{"formula": "Br4Cu2Zn", "sg": "P-42m", "xc": "PBEsol", "bulk modulus [GPa]": 28}